crystal	case	theory	remark	result
low-density non-crystalline InGaZnO4 (mass density 5.24 g/cm³)	O atom (neighbours Ga at 1.90 Å (which has 4 O), Ga at 1.93 Å (5 O), In at 2.06 Å (4 O); 2.32 Å from the defect) at an O vacancy (charge +2; the missing O was bonded to 1 In, 1 Ga and 1 Zn; nearest metals Ga at 2.1 Å, In at 2.4 Å, Zn at 2.4 Å, Zn at 2.8 Å and In at 3.2 Å), 1 eV broadening, energy scale calibrated to ZnO's measured peak	r2SCAN with half a core hole	not checked against measurements; a learned potential made the glass	O K-edge σ_abs at peak 1 of 2 1.16 Mb; O K-edge absorption cross section at the 2nd of 2 peaks 1.00 Mb
amorphous In-Ga-O with In:Ga = 2:1	O atom (of a hydroxyl; neighbours In at 2.13 Å (which has 6 O), In at 2.16 Å (6 O); H at 0.985 Å; 0.98 Å from the defect) at interstitial H (charge +1; as a hydroxyl; nearest metals In at 2.5 Å, In at 2.6 Å, In at 2.7 Å, In at 2.7 Å and Ga at 3.2 Å), 1 eV broadening, energy scale calibrated to ZnO's measured peak	LAK with a full core hole on r2SCAN geometries	not checked against measurements; a learned potential made the glass	oxygen K-shell absorption cross-section σ at the spectrum's only peak 1.09 Mb
amorphous Ga-Zn-O with Ga:Zn = 1:5	O atom (neighbours Ga at 1.88 Å (which has 4 O), Zn at 1.95 Å (4 O), Zn at 1.99 Å (4 O), Zn at 2.01 Å (5 O)), defect-free, quenched sample 3, 1 eV broadening, energy scale calibrated to ZnO's measured peak	r2SCAN with half a core hole	not checked against measurements; a learned potential made the glass	O K-edge σ_abs at peak 1 of 4 0.89 Mb; O K-edge absorption cross section at the 2nd of 4 peaks 1.10 Mb; O K-edge XANES peak cross-section (peak 3 of 4) 0.97 Mb; σ_abs at the 4th of 4 O K-edge maxima 0.66 Mb
a-InGaZnO (In:Ga:Zn = 3:2:1)	O atom (neighbours Ga at 1.82 Å (which has 4 O), Zn at 2.05 Å (4 O), Zn at 2.12 Å (5 O), In at 2.18 Å (5 O); 2.57 Å from the defect) at an O vacancy (charge 0; the missing O was bonded to 2 In and 1 Ga; nearest metals In at 1.7 Å, In at 1.8 Å, Ga at 2.4 Å, In at 3.0 Å and Ga at 3.4 Å), 1 eV broadening, energy scale calibrated to ZnO's measured peak	r2SCAN with a full core hole	not checked against measurements; a learned potential made the glass	oxygen K-shell absorption cross-section σ at the spectrum's only peak 1.07 Mb
a-InGaZnO (In:Ga:Zn = 10:1:1)	O atom (neighbours Ga at 1.89 Å (which has 3 O), In at 2.14 Å (5 O), In at 2.29 Å (5 O), In at 2.29 Å (6 O); 2.27 Å from the defect) at an O vacancy (charge 0; the missing O was bonded to 2 In and 1 Ga; nearest metals Ga at 1.5 Å, In at 1.6 Å, In at 2.3 Å, In at 3.2 Å and In at 3.5 Å), 1 eV broadening, energy scale calibrated to ZnO's measured peak	r2SCAN with a full core hole	not checked against measurements; a learned potential made the glass	O K-edge σ_abs at peak 1 of 4 1.01 Mb; O K-edge absorption cross section at the 2nd of 4 peaks 0.63 Mb; O K-edge XANES peak cross-section (peak 3 of 4) 0.54 Mb; σ_abs at the 4th of 4 O K-edge maxima 0.40 Mb
a-InGaZnO (In:Ga:Zn = 2:3:1)	O atom (neighbours Ga at 1.82 Å (which has 5 O), Ga at 1.86 Å (5 O), In at 2.07 Å (5 O); 3.01 Å from the defect) at an O vacancy (charge 0; the missing O was bonded to 1 In and 2 Ga; nearest metals Ga at 1.6 Å, Ga at 1.6 Å, In at 2.3 Å, Ga at 3.5 Å and Ga at 3.8 Å), 1 eV broadening, energy scale calibrated to ZnO's measured peak	r2SCAN with a full core hole	not checked against measurements; a learned potential made the glass	O K-edge σ_abs at peak 1 of 3 0.77 Mb; O K-edge absorption cross section at the 2nd of 3 peaks 0.79 Mb; O K-edge XANES peak cross-section (peak 3 of 3) 0.78 Mb
a-InGaZnO (In:Ga:Zn = 4:2:3)	O atom (neighbours Zn at 1.96 Å (which has 3 O), Zn at 2.00 Å (4 O), In at 2.16 Å (5 O), In at 2.20 Å (4 O); 2.58 Å from the defect) at an O vacancy (charge 0; the missing O was bonded to 2 In and 1 Zn; nearest metals In at 1.8 Å, Zn at 2.0 Å, In at 2.1 Å, In at 3.5 Å and Ga at 3.5 Å), 1 eV broadening, energy scale calibrated to ZnO's measured peak	r2SCAN with half a core hole	not checked against measurements; a learned potential made the glass	O K-edge σ_abs at peak 1 of 3 0.80 Mb; O K-edge absorption cross section at the 2nd of 3 peaks 1.03 Mb; O K-edge XANES peak cross-section (peak 3 of 3) 0.55 Mb
amorphous In-Zn-O with In:Zn = 1:2	O atom (neighbours Zn at 2.02 Å (which has 4 O), Zn at 2.02 Å (4 O), Zn at 2.05 Å (4 O), In at 2.15 Å (5 O); 1.66 Å from the defect) at an O vacancy (charge +2; the missing O was bonded to 1 In and 3 Zn; nearest metals Zn at 1.8 Å, In at 2.5 Å, Zn at 2.5 Å, Zn at 2.6 Å and In at 3.3 Å), 1 eV broadening, energy scale calibrated to ZnO's measured peak	LAK with a full core hole on r2SCAN geometries	not checked against measurements; a learned potential made the glass; includes a lasting rearrangement of the glass	O K-edge σ_abs at peak 1 of 3 0.83 Mb; O K-edge absorption cross section at the 2nd of 3 peaks 0.84 Mb; O K-edge XANES peak cross-section (peak 3 of 3) 0.40 Mb
amorphous Ga-Zn-O with Ga:Zn = 5:1	O atom (neighbours Ga at 1.82 Å (which has 4 O), Ga at 1.92 Å (5 O), Ga at 1.98 Å (5 O)), defect-free, quenched sample 6, 1 eV broadening, energy scale calibrated to ZnO's measured peak	r2SCAN with half a core hole	not checked against measurements; a learned potential made the glass	O K-edge σ_abs at peak 1 of 3 1.02 Mb; O K-edge absorption cross section at the 2nd of 3 peaks 1.09 Mb; O K-edge XANES peak cross-section (peak 3 of 3) 0.74 Mb
amorphous In-Ga oxide (In:Ga = 1:2)	O atom (neighbours Ga at 1.83 Å (which has 4 O), In at 2.07 Å (4 O), In at 2.13 Å (6 O)), defect-free, quenched sample 1, 1 eV broadening, energy scale calibrated to ZnO's measured peak	r2SCAN with half a core hole	not checked against measurements; a learned potential made the glass	O K-edge σ_abs at peak 1 of 3 1.21 Mb; O K-edge absorption cross section at the 2nd of 3 peaks 1.04 Mb; O K-edge XANES peak cross-section (peak 3 of 3) 0.80 Mb
amorphous In-Ga-O with In:Ga = 3:1	O atom (neighbours In at 2.08 Å (which has 5 O), In at 2.12 Å (5 O), In at 2.12 Å (5 O); 2.68 Å from the defect) at an O vacancy (charge +2; the missing O was bonded to 3 In; nearest metals In at 2.4 Å, In at 2.6 Å, In at 2.8 Å, In at 2.8 Å and Ga at 2.9 Å), 1 eV broadening, energy scale calibrated to ZnO's measured peak	r2SCAN with a full core hole	not checked against measurements; a learned potential made the glass	O K-edge σ_abs at peak 1 of 4 0.94 Mb; O K-edge absorption cross section at the 2nd of 4 peaks 0.65 Mb; O K-edge XANES peak cross-section (peak 3 of 4) 0.61 Mb; σ_abs at the 4th of 4 O K-edge maxima 0.40 Mb
a-InGaZnO (In:Ga:Zn = 1:3:2)	O atom (neighbours Ga at 1.82 Å (which has 4 O), Zn at 1.90 Å (4 O), In at 2.18 Å (5 O); 3.05 Å from the defect) at an O vacancy (charge 0; the missing O was bonded to 2 Ga and 1 Zn; nearest metals Ga at 1.7 Å, Ga at 1.7 Å, Zn at 2.8 Å, Ga at 3.2 Å and Ga at 3.3 Å), 1 eV broadening, energy scale calibrated to ZnO's measured peak	r2SCAN with half a core hole	not checked against measurements; a learned potential made the glass	O K-edge σ_abs at peak 1 of 2 0.75 Mb; O K-edge absorption cross section at the 2nd of 2 peaks 1.20 Mb